Calculated properties

| crystal | case | method | remark | result |
|---|---|---|---|---|
| SiO2 on Si0.5Ge0.5(001) strained to Si | Si dangling bond (backed by two Si and one Ge, a centre of the Pb family) near the interface, 0.9 Å into the Si0.5Ge0.5 from interface 1, total charge 0, reaction: Si-H → H in one of that atom's back bonds | r2SCAN + transition-state theory with a kT/h prefactor | one path at one site in one model; the same calculation in HSE06 missed its lab check | log10 of the zero-point-corrected forward rate per second (at 125 °C) -8.4; log10 of the zero-point-corrected forward rate per second (at 400 °C) 0.5 |
| Ge dangling bond with three Ge back-bonds in the near-interface region of Ge(001) covered by GeO2 | 1.5 Å into the Ge from interface 2, total charge 0, reaction: Ge• + HF → Ge-F + H | HISS + transition-state theory with a kT/h prefactor | one path at one site in one model; the released atom ends up bonded, not free; not checked against measurements | log10 of the zero-point-corrected forward rate per second (at 125 °C) -7.3; log10 of the zero-point-corrected forward rate per second (at 400 °C) 1.2; log10 of the zero-point-corrected reverse rate per second (at 125 °C) 6.5; log10 of the zero-point-corrected reverse rate per second (at 400 °C) 9.4 |
| As dangling bond with two Ga and one Al back bonds near the interface between Al2O3 and As-terminated GaAs(001) | 1.0 Å into the GaAs from interface 2, the lower As-terminated (001) face of GaAs against Al2O3, total charge 0, reaction: As• + NH3 → As-NH2 + H | HISS + transition-state theory with a kT/h prefactor | one path at one site in one model; the released atom ends up bonded, not free; not checked against measurements | log10 of the zero-point-corrected forward rate per second (at 125 °C) -3.2; log10 of the zero-point-corrected forward rate per second (at 400 °C) 3.6; log10 of the zero-point-corrected reverse rate per second (at 125 °C) -6.8; log10 of the zero-point-corrected reverse rate per second (at 400 °C) 1.5 |
| an O vacancy near the interface of amorphous SiO2 on monolayer MoS2 | 2.5 Å into the amorphous SiO2 from interface 1, total charge 0, reaction: Si-Si + HCl → Si-Cl + H-Si | r2SCAN+rVV10 + transition-state theory with a kT/h prefactor | one path at one site in one model; not checked against measurements | log10 of the zero-point-corrected forward rate per second (at 125 °C) 3.4; log10 of the zero-point-corrected forward rate per second (at 400 °C) 7.5; log10 of the zero-point-corrected reverse rate per second (at 125 °C) -22.6; log10 of the zero-point-corrected reverse rate per second (at 400 °C) -7.9 |